Computed values

1. La₂Ag₄AlCdIn₂ (space group P4mm): vdW-DF3-opt1 mean atomic volume 23.2 A^3/atom
2. SnGeO₂ (space group Pc): rev-vdW-DF2 mean atomic volume 17.8 A^3/atom